Calculated properties

At the HSE06 on r2SCAN geometries level, a Ga atom (bonded to 4 O; 3.12 Å from the defect) at interstitial H (charge -1; as H on metal; nearest metals Ga at 1.6 Å, Zn at 1.7 Å, Ga at 3.1 Å, Ga at 3.1 Å and Ga at 3.1 Å) in underdense amorphous InGaZnO$_4$ of density 5.53 g/cm³ (remark: such values missed their lab check; a learned potential made the glass; usually not the lowest form at this charge) shows a quadrupole interaction constant C_Q of the ⁷¹Ga nucleus of -20.2 MHz.